According to DFT (PBEsol), monoclinic CdMgZn₂Te₄ (Pm, no. 6) has a density of 5.250 g/cm³, an average nearest-neighbor distance of 2.673 angstrom, a unit-cell parameter a of 7.316 angstrom, a cell length b of 4.413 angstrom, a lattice parameter c of 7.621 angstrom and a conventional unit cell angle β of 90.01 °.